DFT results

r2SCAN + T-matrix and Boltzmann transport gives La on C's site in 4H-SiC (P63mc) (4H polytype, hexagonal (h) C site, charge -1, La relaxed off the site, no free-carrier scattering, 1e20 defects/cm³) (remark: this method missed its lab check on dopants that give free carriers; the defect's scattering is probably a little low) a lattice thermal conductivity perpendicular to the c axis at room temperature of 117 W/m-K and a lattice contribution to the thermal conductivity in the c direction at room temperature of 106 W/m-K.